First-principles data

Compound  System  Functional  Remark  Result
amorphous In-Ga-Zn-O (In:Ga:Zn = 10:1:1)  O atom (bonded to 3 In; to 3 In and 1 Zn without the defect; 3.00 Å from the defect) at an O vacancy (charge 0; the missing O was bonded to 3 In; nearest metals In at 1.3 Å, In at 1.9 Å, In at 2.5 Å, In at 3.6 Å and In at 3.6 Å)  r²SCAN  such values missed their lab check; a learned potential made the glass; includes a lasting rearrangement of the glass  ¹⁷O quadrupole coupling C_Q (eQV_zz/h) 4.59 MHz; quadrupolar asymmetry parameter η<sub>Q</sub> 0.17
gas-phase dissociative ionization e⁻ + n-C3F7OCF=CF2 → CF2CFOCF2CF2⁺ (rearranged) + CF3 + 2 e⁻  parent molecule: perfluoro(propyl vinyl ether)  B2GP-PLYP-D3(BJ)//ωB97X-D3(BJ)  this method's mean absolute error is over its lab check's limit  0 K thermochemical threshold energy 11.99 eV